{"formula": "Au₃GaSr₂", "sg": "Pmm2", "case": "Si-for-Ga substitution, on 1 of 4 sublattice sites", "xc": "PBEsol", "electronic DOS in a window of about ±0.4 eV centered on the Fermi energy [states/eV per atom]": 0.496}
{"formula": "GeHf", "sg": "Cmcm", "xc": "r2SCAN+D3(BJ)+SOC", "remark": "doubtful: it includes the strain energy of another functional's geometry", "enthalpy of formation [eV atom⁻¹]": -0.7}
{"formula": "LiBaOH", "sg": "P4/nmm", "case": "neutral H vacancy, 32-atom cell", "xc": "r2SCAN+D3(BJ)", "net spin magnetic moment per cell [μ_B]": 1, "highest spin magnetic moment among all atomic sites [μ_B]": 0.017}
{"formula": "AsB₅P₂Sb₂ (010)", "sg": "Imm2", "case": "film thickness 3.4 Å", "xc": "PBEsol", "E_vac − E_CBM [eV]": 4.1}
{"formula": "Al₁₂W", "sg": "Im-3", "case": "Rh-for-W substitution, on 1 of 4 sublattice sites", "xc": "r2SCAN+SOC", "remark": "doubtful", "electronic DOS in a window of about ±0.4 eV centered on the Fermi energy [states/eV per atom]": 0.277}
{"formula": "Ge₂MnNiY (100)", "sg": "I-4m2", "case": "film thickness 8.0 Å", "xc": "LDA", "remark": "doubtful: it includes the strain energy of another functional's geometry", "surface energy per unit area [J/m²]": 1.9}
{"formula": "NaHF2", "sg": "Pnnm", "case": "Hg substituting for Na, 1 in 8", "xc": "PBEsol", "calculated maximum gap around the Fermi energy [eV]": 3.799, "calculated energy separation between the highest filled and lowest empty states [eV]": 0.212}
{"formula": "AsRhTe", "case": "(001)-oriented slab, ~12 Å thick", "xc": "HISS", "IP [eV]": 5.3}
{"formula": "PbSnS2", "sg": "P21/c", "case": "sheet, 3 layers", "xc": "LDA", "E_vac − E_CBM [eV]": 3.6}
{"formula": "C₅Ti₂WZr₂", "sg": "R3m", "case": "P-for-C substitution (next to 3 Ti and 3 W), on 1 of 20 sublattice sites", "xc": "HSE06", "electronic DOS in a window of about ±0.4 eV centered on the Fermi energy [states/eV per atom]": 0.144}
{"formula": "Ag₅Pt₇", "sg": "P2/m", "xc": "PBEsol", "electronic DOS in a window of about ±0.4 eV centered on the Fermi energy [states/eV per atom]": 0.864}
{"formula": "Cd₃Zr (111)", "sg": "Pm-3m", "case": "film thickness 15.0 Å", "xc": "HSE06", "remark": "doubtful: it includes the strain energy of another functional's geometry", "surface energy per unit area [J/m²]": 1.1}
{"formula": "MgN₂Zr (101)", "sg": "I4₁/amd", "case": "film thickness 8.0 Å", "xc": "r2SCAN+SOC", "surface energy per unit area [J/m²]": 1.7}
{"formula": "AlHRbSb (11-20)", "sg": "R3m", "case": "film thickness 13.1 Å", "xc": "HSE06", "calculated E_gap [eV]": 1.7}
{"formula": "CaPb₂SnTe₄", "sg": "P2/m", "xc": "AM05", "remark": "doubtful: it includes the strain energy of another functional's geometry", "enthalpy of formation [eV atom⁻¹]": -0.6}
{"formula": "S₆Y₅ (010)", "sg": "C2/m", "case": "film thickness 5.8 Å", "xc": "PBEsol", "surface energy per unit area [J/m²]": 1.6}
{"formula": "Gd₂GeNi₈Si", "sg": "Immm", "xc": "PBEsol+SOC", "electronic DOS in a window of about ±0.4 eV centered on the Fermi energy [states/eV per atom]": 0.643, "highest spin magnetic moment among all atomic sites [μ_B]": 6.753, "largest magnitude of the atomic orbital moment μ_L [μ_B]": 0.041}
{"formula": "Ta2Nb2V3C7", "sg": "R-3m", "case": "Pb substituting for V (site 2 of 2), 11.1% Pb", "xc": "r2SCAN", "lattice parameter a [angstrom]": 3.113, "c lattice constant [angstrom]": 52.92, "average distance from the dopant site to its 6 nearest neighbors [angstrom]": 2.305, "per-atom volume change ΔV/V_0 [%]": 3.162}
{"formula": "Cd₂Pr", "case": "(10-10)-oriented slab, ~9 Å thick", "xc": "PBEsol+U+SOC", "electronic DOS in a window of about ±0.2 eV centered on the Fermi energy [states/eV per atom]": 1.129, "highest spin magnetic moment among all atomic sites [μ_B]": 2.050, "largest magnitude of the atomic orbital moment μ_L [μ_B]": 0.964}
{"formula": "AsRb₃S₄", "sg": "I-43m", "xc": "revTPSS", "conduction-band effective mass [m_0]": 0.93}
{"formula": "Rb2PdCl3I", "sg": "Amm2", "case": "(110) surface, 10.3 Å film", "xc": "WC", "remark": "doubtful: it includes the strain energy of another functional's geometry", "surface energy per unit area [J/m²]": 0.1}
{"formula": "FeV₃", "sg": "Pm-3n", "case": "Co-for-Fe substitution, on 1 of 8 sublattice sites", "xc": "PBEsol", "substitutional energy [eV]": -0.1}
{"formula": "AgBaPdZn", "sg": "R3m", "xc": "MACE-MPA-0 (machine-learned potential)", "shear modulus (VRH average) [GPa]": 17.20, "Young's modulus (Voigt–Reuss–Hill average) [GPa]": 45.08, "c11 [GPa]": 78.73, "c12 [GPa]": 38.95, "c13 [GPa]": 19.41, "c33 [GPa]": 55.56}
{"formula": "Fe2B", "sg": "I4/mcm", "case": "Ga substituting for B, 25% Ga", "xc": "HSE06", "electronic DOS in a window of about ±0.4 eV centered on the Fermi energy [states/eV per atom]": 0.303, "DOS spin polarization near E_F [%]": -22.26, "net spin magnetic moment per cell [μ_B]": 22.03, "highest spin magnetic moment among all atomic sites [μ_B]": 3.018}